RPBE run on orthorhombic MgScB₄ [Pmmm], neutral magnesium vacancy (V_Mg), 24-atom cell, from the pure elements (remark: doubtful: it includes the strain energy of another functional's geometry) finished: E_f = 2.4 eV
PET-MAD-S 1.6 (machine-learned potential) run on trigonal Co₂NiSi₆ [P3̄m1], (101̄0) slab, 6.5 Å film finished: E_surf = 2.0 J/m2
DFT (PBEsol) run on orthorhombic IrNiGe₂ [Pmn2₁], (100) slab, 7.2 Å film finished: E_surf = 1.9 J/m2
DFT (PBE) run on monoclinic ZrSnS₄ [P2/m], nanosheet, 1 layer finished: calculated energy gap = 0.2 eV
DFT (PBEsol) run on chalcopyrite MgSiN₂, (110) slab, 4.9 Å film finished: average nearest-neighbour interatomic distance = 1.767 Å, film thickness (nucleus to nucleus) = 3.618 Å, min. internuclear distance = 1.643 Å
DFT (PBEsol) run on rhombohedral InGaSbAs [R3m], (112̄0) slab, 6.5 Å film finished: CBM depth below vacuum = 4.6 eV
r2SCAN meta-GGA run on monoclinic B₆P₅As [Cm] finished: enthalpy of formation = -0.4 eV atom⁻¹
PBE+D3 run on hexagonal K₃P [P6₃/mmc] (remark: doubtful: it includes the strain energy of another functional's geometry) finished: enthalpy of formation = -0.3 eV atom⁻¹
DFT (PBE) run on orthorhombic HfGeO₄ [Cmmm], substitutional aluminum impurity at the germanium site (Al_Ge), 1 in 4 finished: lattice parameter along the a axis = 6.563 Å, b-axis length = 6.687 Å, c = 3.076 Å, average nearest-neighbor distance at the 6-coordinate dopant site = 1.971 Å, volumetric strain based on volume per atom = -0.109 %
DFT (PBEsol) run on rhombohedral SnCdTe₂ [R3̄m], (112̄0) slab, 8.7 Å film finished: average nearest-neighbour interatomic distance = 2.855 Å, film thickness (nucleus to nucleus) = 7.223 Å, min. internuclear distance = 2.816 Å
DFT (PBEsol) run on trigonal CaAl₂Si₂ [P3̄m1], substitutional arsenic impurity at the silicon site (As_Si), 1 in 12 finished: lattice parameter along the a axis = 4.148 Å, c = 6.954 Å, average nearest-neighbor distance at the 4-coordinate dopant site = 2.586 Å, volumetric strain based on volume per atom = 0.080 %
DFT (PBEsol) run on Mg3Zn2O5 [C2/m] finished: calculated energy gap = 2.8 eV